Co$_2$BO$_3$F (R-3c, No. 167) was studied in PBEsol (remark: not the ground state), where its total magnetic moment per atom equals 0.86 μB per atom.
Within rSCAN, CsBrF$_6$ (R-3m, No. 166) (remark: doubtful) is found to have a hole effective mass (harmonic mean over directions) of 7.103 m0.
Within CHGNet 0.3.0+D3(BJ) (machine-learned potential), K2PdHg2Cl8 (C2/m) (+3% biaxial strain in the (100) plane) (remark: doubtful: it relaxed to a cell whose proportions differ from the given one's by over 8%) is found to have a strain-induced change in total energy of 2.320 meV atom⁻¹ and an average in-plane normal stress (+ tensile, − compressive) of 0.410 GPa.
Hf2Co2Pt (P4/mbm) was studied in HSE06, where its V/N equals 15.8 A^3/atom.
L10 TiIr was studied in r2SCAN-L, where its formation energy from the elements equals -0.88 eV per atom.
Fe$_3$As$_2$O$_8$ (P-1, No. 2) was studied in HSE06, where its V/N equals 12.9 A^3/atom.
Within PBEsol, MgNbOsAl intermetallic (F-43m, No. 216) is found to have a bulk elastic modulus of 183 GPa.
NaAs$_3$O$_4$I$_2$ (Amm2, No. 38) (P = 8 GPa) was studied in PBEsol+D3(BJ), where its theoretical lowest direct band-gap energy E$_{dir}$ equals 1.467 eV.
Within HSEsol, HfSn$_2$S$_6$ (hafnium tin sulfide) (P-31m, No. 162) is found to have a theoretical lowest direct band-gap energy E$_{dir}$ of 1.645 eV.
Within PET-OMat-S (machine-learned potential), Cu$_4$CdHgI$_8$ (copper cadmium mercury iodide) (Amm2, No. 38) is found to have a lowest zone-center optical phonon frequency (negative if imaginary) of 24.88 cm⁻¹.
Ti4NbCo5 (P4/mmm) (at 16 GPa) was studied in r2SCAN (remark: doubtful), where its total magnetic moment per atom equals 0.38 μB per atom.
Within r2SCAN, TiVMo$_2$O$_6$ (titanium vanadium molybdenum oxide) (R3, No. 146) (uniaxially strained by +1% along [0001]) is found to have a DOS near E$_F$ (about ±0.2 eV) of 0.331 states/eV per atom and a uniaxial stress σ (positive in tension) of 1.605 GPa.
Lu$_3$FeO$_6$ (lutetium iron oxide) (Cmc2$_1$, No. 36) was studied in r2SCAN, where its formation energy from the elements equals -3.33 eV per atom.
Within r2SCAN-L, Hf$_2$TaSnS$_8$ (hafnium tantalum tin sulfide) (P3m1, No. 156) (remark: doubtful: it includes the strain energy of another functional's geometry) is found to have a formation energy from the elements of -1.29 eV per atom.
Within MEAM (force field), Mn$_5$FeCo$_4$ intermetallic (P4/mmm, No. 123) (remark: without LO-TO splitting) is found to have an ω$_{max}$(Γ) of 248 cm⁻¹.
Ba6Ni5O15 (R32) was studied in PBEsol, where its maximum local spin moment equals 1.532 μ_B.
Within PET-OMat-S (machine-learned potential), BaSrRhGe (barium strontium rhodium germanide) (R3m, No. 160) is found to have a lowest zone-center optical phonon frequency (negative if imaginary) of 53.05 cm⁻¹.
Within r2SCAN+SOC, La2Ir3CuGa4 (P-4m2) is found to have a DOS near E$_F$ (about ±0.2 eV) of 0.675 states/eV per atom.
Within PBEsol, PbCd$_4$Se$_5$ (lead cadmium selenide) (Imm2, No. 44) (uniaxially strained by -4.5% along [001]) is found to have a strain-induced change in total energy of 2.950 meV atom⁻¹ and a uniaxial stress σ (positive in tension) of -0.600 GPa.
Within r2SCAN, Cs2Rb2Hg2PAs (Pm) is found to have a D$_{calc}$ of 4.795 g/cc, a nearest-neighbor distance averaged over all atoms of 3.069 Å, an a of 6.785 Å, a lattice parameter b of 7.083 Å, a c-axis length of 6.965 Å and a ∠(a, c) of the conventional cell of 102.5 °.
Within r2SCAN, Ru$_2$Hf$_2$C$_3$ (ruthenium hafnium carbide) (C2/m, No. 12) (under uniaxial strain of +2.25% in the [001] direction, other dimensions fixed) is found to have a nearest-neighbor distance averaged over all atoms of 2.130 Å, a shortest bond length from Hf to its first coordination sphere of 2.282 Å and a distance from hafnium to the furthest atom in its first coordination sphere of 2.314 Å.
Re2AlGaSi2 (P4mm) was studied in PBEsol, where its V/N equals 13.5 A^3/atom.
SiS$_2$ (I4/mcm, No. 140) (at the lattice parameters of SiSe$_2$) was studied in TASK, where its m$_e$* equals 0.93 m0.
Within r2SCAN-L, Cs2KYBr6 (#225) ((001) biaxial strain, ε = +2.4%) is found to have a theoretical band-gap energy of 4.56 eV.